At the rVV10 level, a two-dimensional (2D) nanosheet of B₂S₂O₉ (C2, monoclinic) (2-layer stack) shows a computed smallest direct gap of 6.549 eV. At the hybrid DFT (HSE06) level, the (11-20) surface of InGa4P4As (R3m) (5.9 Å film) shows a computed smallest direct gap of 1.251 eV. At the HSE12 level, the In₄AlAs₃Sb₂ (010) surface (Cm, monoclinic) (d_slab = 8.7 Å) shows a computed smallest direct gap of 1.742 eV. According to hybrid DFT (HSE06), the (110) surface of MgZnSe2 (I-42d) (6.2 Å film) has a computed smallest direct gap of 3.327 eV.